Calculated properties

Q: What does r²SCAN+rVV10 with HSE06 band edges give for F substituting for Te in monoclinic arsenic telluride (on the 4i site with 3 As neighbours at a mean 2.82 Å, with the pure elements as reservoirs) (remark: not checked against measurements)?
A: The formation energy with the Fermi level at midgap is -2.19 eV and the thermodynamically stable charge state at E$_F$ = E$_{VBM}$ + E$_g$/2 is 1 e.

Task: estimate the r²SCAN with HSE06 band edges result for Ru on Ti's site in anatase TiO2 (I41/amd) (with the pure elements as reservoirs) (remark: not checked against measurements).
Answer: formation energy with the Fermi level at midgap 6.84 eV and thermodynamically stable charge state at E$_F$ = E$_{VBM}$ + E$_g$/2 1 e

Q: What does rev-vdW-DF2 with HSE06 band edges give for Cu on B's site in h-BN (P63/mmc) (with the pure elements as reservoirs) (remark: not converged with the cell's size; not checked against measurements)?
A: The formation energy with the Fermi level at midgap is 7.61 eV and the thermodynamically stable charge state at E$_F$ = E$_{VBM}$ + E$_g$/2 is 0.00 e.

Task: estimate the rev-vdW-DF2 with HSE06 band edges result for Te substituting for Si in C40 molybdenum disilicide (with the pure elements as reservoirs) (remark: an unsure finite-size correction; not checked against measurements).
Answer: formation energy with the Fermi level at midgap 4.46 eV and thermodynamically stable charge state at E$_F$ = E$_{VBM}$ + E$_g$/2 2 e

Q: What does r²SCAN with HSE06 band edges give for Fe substituting for Al in α-aluminum fluoride (No. 167) (with the pure elements as reservoirs) (remark: not checked against measurements)?
A: The formation energy with the Fermi level at midgap is 5.29 eV and the thermodynamically stable charge state at E$_F$ = E$_{VBM}$ + E$_g$/2 is 0.00 e.

Task: estimate the rev-vdW-DF2 with HSE06 band edges result for Ge substituting for Si in silicon carbodiimide nitride (No. 41) (with the pure elements as reservoirs) (remark: not checked against measurements).
Answer: formation energy with the Fermi level at midgap 2.83 eV and thermodynamically stable charge state at E$_F$ = E$_{VBM}$ + E$_g$/2 0.00 e

Task: estimate the rev-vdW-DF2 with HSE06 band edges result for Ru at an interstitial site in ordered In$_{0.125}$Al$_{0.875}$N (No. 8) (an ordered alloy, with the pure elements as reservoirs) (remark: a lower state may be missing; an unsure finite-size correction; not converged with the cell's size; not checked against measurements).
Answer: formation energy with the Fermi level at midgap 6.21 eV and thermodynamically stable charge state at E$_F$ = E$_{VBM}$ + E$_g$/2 2 e

Q: What does rev-vdW-DF2 with HSE06 band edges give for B at an interstitial site in zinc-blende aluminum phosphide (with the pure elements as reservoirs) (remark: a lower state may be missing; not checked against measurements)?
A: The formation energy with the Fermi level at midgap is 3.87 eV and the thermodynamically stable charge state at E$_F$ = E$_{VBM}$ + E$_g$/2 is 1 e.

Task: estimate the r²SCAN with HSE06 band edges result for Mo substituting for Al in CuAu-ordered Ga$_{0.5}$Al$_{0.5}$As (No. 115) (an ordered alloy, in the growth that favours it most, with chemical potentials relative to the elements of -0.36 eV for Mo and -0.99 eV for Al) (remark: not checked against measurements).
Answer: formation energy with the Fermi level at midgap 2.35 eV

Q: What does r²SCAN with HSE06 band edges give for Zn at an interstitial site in ordered Ga$_{0.125}$Al$_{0.875}$N (No. 8) (an ordered alloy, with the pure elements as reservoirs) (remark: a lower state may be missing; not checked against measurements)?
A: The formation energy with the Fermi level at midgap is 5.77 eV and the thermodynamically stable charge state at E$_F$ = E$_{VBM}$ + E$_g$/2 is 2 e.

Q: What does r²SCAN with HSE06 band edges give for Re substituting for Hf in monoclinic hafnium oxide (No. 14) (with the pure elements as reservoirs) (remark: not checked against measurements)?
A: The formation energy with the Fermi level at midgap is 7.74 eV and the thermodynamically stable charge state at E$_F$ = E$_{VBM}$ + E$_g$/2 is 1 e.

Q: What does HSE06 give for Ga on Ge's site in alpha-GeSe (Pnma) (with the pure elements as reservoirs) (remark: not checked against measurements)?
A: The formation energy with the Fermi level at midgap is -0.17 eV, the thermodynamically stable charge state at E$_F$ = E$_{VBM}$ + E$_g$/2 is -1 e, the E$_{form}$ at the VBM (q = +1) is -0.37 eV, the E$_{form}$ at the VBM (q = 0) is 0.06 eV and the E$_{form}$ at the VBM (q = -1) is 0.51 eV.